Computed values

- orthorhombic Mg3MnO4 (Cmmm): mTASK (remark: doubtful) mh* (harmonic average over directions) 2.747 m_0
- Ag5Al6 (Immm), at 3 GPa: GGA-PBEsol density of states N(E) averaged over approximately EF ± 0.4 eV 0.311 states/eV per atom
- trigonal Re2STe7V2 (P3m1): rVV10 density of states N(E) averaged over approximately EF ± 0.4 eV 0.704 states/eV per atom, spin polarisation of the electronic states near the Fermi level 12.44 %, largest local spin magnetic moment μ_spin 1.173 Bohr magnetons
- RbKCu4Cl4I2 (Pm), +1.5% biaxial strain in the (100) plane: GGA-PBEsol (remark: doubtful) mh* (harmonic average over directions) 5.890 m_0